Si(100)-(2×1) with the dangling bond of every dimer atom saturated by one F, Cl atom (bonded to Si of the surface) of reacted HfCl4 (split into Cl3FHf (with F from the slab, on F) and Cl (on Si)), adsorbed at a surface density of 0.85 × 10¹⁴ per cm² by r2SCAN ΔSCF on r2SCAN+rVV10 geometries (remark: its lab check passed, but had no case like this; other products may be lower) → Cl 2p3/2 core ionization energy (relative to the vacuum level of the surface with no adsorbate, calibrated using one experimental peak) 205.05 eV